Calculated properties

Crystal & Space group & System & Functional & Hole mass (harmonic mean over directions) [m_e] \\
\hline
Cd₂HgZnTe₄ & Cm & - & WC & 0.094 \\
sulfur & Pnnm & P = 4.5 GPa & rev-vdW-DF2 & 1.015 \\